{"formula": "wurtzite GaN", "case": "(Ca_Ga–H_i) defect complex, charge +1, spin 1/2, about C1 symmetry, nucleus: Ga with 4 N at 1.92 to 1.96 Å, 1.96 Å from the atom with the most spin", "xc": "HSE06", "remark": "the isotropic part lacks core polarization", "⁶⁹Ga isotropic hyperfine coupling [MHz]": -105, "⁶⁹Ga anisotropic hyperfine parameter b (A∥ = a + 2b) [MHz]": 1.91}